DFT results

At the r²SCAN+rVV10 level, CsTlPuSe3 (space group P21/m) shows a m_e*[010] of 9.5 m₀. According to r²SCAN, monoclinic CaAu3Sb (calcium gold antimonide) (space group P2_1/c, No. 14) has an average Ca Bader charge of 1.44 e, an average Au Bader charge of -0.54 e and an average Sb Bader charge of 0.19 e.